Calculated properties

PBE+D3(BJ) run on ordered Mo0.25W0.75O2 (P-6m2) finished: CBM effective mass = 0.65 m0
TPSS run on Al2In4P3As3 (Cm) finished: CBM effective mass = 0.06 m0
GGA-PBEsol run on ordered Cd0.25Zn0.75O (Amm2) (remark: doubtful: the gap is so narrow that the bands may be inverted) finished: CBM effective mass = 0.09 m0
PBE+D3(BJ) run on ordered MoS1.25Te0.75 (Pm) (remark: doubtful: the gap is so narrow that the bands may be inverted) finished: CBM effective mass = 0.66 m0
vdW-DF-C09 run on Ge3Sn2SiN8 (Pm) finished: CBM effective mass = 0.22 m0
GGA-PBEsol run on disilver carbonate (P21/m) finished: CBM effective mass = 0.78 m0
LDA run on NbTaSc2O8 (P1) finished: CBM effective mass = 1.40 m0
LDA run on Ga3BP4 (P-43m) finished: CBM effective mass = 0.29 m0